Computed values

DFT-r2SCAN gives Sn₂SrF₆ (C2/c) (remark: has imaginary modes; without LO-TO splitting) a highest Γ-point phonon frequency of 444 cm⁻¹.
DFT-r2SCAN gives Ba₂AlTaO₆ (barium aluminum tantalate) (Fm3̄m) (remark: without LO-TO splitting) a highest Γ-point phonon frequency of 782 cm⁻¹.
r2SCAN+rVV10 predicts that Cu(NO3)2 (P-1) (remark: without LO-TO splitting) has a highest Γ-point phonon frequency of 1454 cm⁻¹.
r2SCAN+rVV10 gives MoWSe₄ (P3̄m1) (remark: without LO-TO splitting) a highest Γ-point phonon frequency of 355 cm⁻¹.
DFT-r2SCAN predicts that AuLaGe (P6₃mc) (remark: without LO-TO splitting) has a highest Γ-point phonon frequency of 184 cm⁻¹.
r2SCAN+U predicts that V₃NiO₈ (C2) (remark: without LO-TO splitting) has a highest Γ-point phonon frequency of 986 cm⁻¹.
DFT-r2SCAN predicts that BaAg2SnF8 (P2/m) (remark: without LO-TO splitting) has a highest Γ-point phonon frequency of 553 cm⁻¹.
PBEsol+U gives YbEuSi₄N₇ (P6₃mc) (remark: has imaginary modes; without LO-TO splitting) a highest Γ-point phonon frequency of 1029 cm⁻¹.
DFT-r2SCAN predicts that VScCa₂O₆ (P2₁/c) (remark: without LO-TO splitting) has a highest Γ-point phonon frequency of 789 cm⁻¹.
DFT-r2SCAN gives Cu₂BiLaO₂Te₂ (P4mm) (remark: without LO-TO splitting) a highest Γ-point phonon frequency of 396 cm⁻¹.
DFT-r2SCAN predicts that Ge₃Sb₄O₁₂ (I4̄3d) (remark: without LO-TO splitting) has a highest Γ-point phonon frequency of 849 cm⁻¹.
DFT-r2SCAN predicts that Mg(HSeO₃)₂ (magnesium hydrogen selenite) (P2₁/c) (remark: without LO-TO splitting) has a highest Γ-point phonon frequency of 2949 cm⁻¹.
DFT-r2SCAN predicts that KNbF6 (P42/mcm) (remark: has imaginary modes; without LO-TO splitting) has a highest Γ-point phonon frequency of 688 cm⁻¹.
r2SCAN+rVV10 predicts that Ga₂BaTe₂Se₂ (Cccm) (remark: without LO-TO splitting) has a highest Γ-point phonon frequency of 265 cm⁻¹.
DFT-r2SCAN gives ZrInCuS₃ (P2₁/m) (remark: without LO-TO splitting) a highest Γ-point phonon frequency of 325 cm⁻¹.
r2SCAN+U+rVV10 predicts that FeMnS₂ (P4̄m2) (remark: without LO-TO splitting) has a highest Γ-point phonon frequency of 312 cm⁻¹.
DFT-r2SCAN gives cubic thorium diphosphate (remark: has imaginary modes; without LO-TO splitting) a highest Γ-point phonon frequency of 1231 cm⁻¹.
r2SCAN+rVV10 gives AgErP₂Se₆ (P3̄1c) (remark: without LO-TO splitting) a highest Γ-point phonon frequency of 473 cm⁻¹.
DFT-r2SCAN gives V₃SiC (Cmcm) (remark: without LO-TO splitting) a highest Γ-point phonon frequency of 726 cm⁻¹.
r2SCAN+U gives NiGeIrO₆ (P3̄1c) (remark: without LO-TO splitting) a highest Γ-point phonon frequency of 714 cm⁻¹.
r2SCAN+rVV10 gives Bi2Sn2S5 (P-3m1) (remark: without LO-TO splitting) a highest Γ-point phonon frequency of 259 cm⁻¹.
DFT-r2SCAN predicts that W₂Ag₃Na₃O₆F₆ (R3̄) (remark: without LO-TO splitting) has a highest Γ-point phonon frequency of 900 cm⁻¹.
DFT-r2SCAN gives BaMg2(PO4)2 (P-3) (remark: has imaginary modes; without LO-TO splitting) a highest Γ-point phonon frequency of 1187 cm⁻¹.
r2SCAN+rVV10 predicts that OsO3F2 (P21/c) (remark: without LO-TO splitting) has a highest Γ-point phonon frequency of 1032 cm⁻¹.